DFT results

We ran DFT (r2SCAN) on AsGaLaRh₂ (space group P4/nmm) (remark: metallic, and in good metals electrons carry most of the heat) and found that its ratio of bulk to shear moduli (K/G) is 3.35, its longitudinal sound velocity is 4.69 km s⁻¹, its vt is 2.17 km s⁻¹, its vm is 2.44 km s⁻¹, its Debye temperature is 275 K and its minimum lattice thermal conductivity is 0.72 W/mK.
When Ba₂GaS₅Ti (space group Cmc2₁) is calculated with r2SCAN+rVV10, the ratio of bulk to shear moduli (K/G) is 1.79, the longitudinal sound velocity is 4.56 km s⁻¹, the vt is 2.58 km s⁻¹, the vm is 2.87 km s⁻¹, the Debye temperature is 295 K and the minimum lattice thermal conductivity is 0.65 W/mK.
We ran r2SCAN+U on CCl₁₈LiW₆ (space group P1) and found that its ratio of bulk to shear moduli (K/G) is 1.47, its longitudinal sound velocity is 2.25 km s⁻¹, its vt is 1.34 km s⁻¹, its vm is 1.48 km s⁻¹, its Debye temperature is 152 K and its minimum lattice thermal conductivity is 0.32 W/mK.
When PdSe2 (space group P21/c) is calculated with r2SCAN+rVV10, the ratio of bulk to shear moduli (K/G) is 2.02, the longitudinal sound velocity is 3.25 km s⁻¹, the vt is 1.77 km s⁻¹, the vm is 1.98 km s⁻¹, the Debye temperature is 210 K and the minimum lattice thermal conductivity is 0.48 W/mK.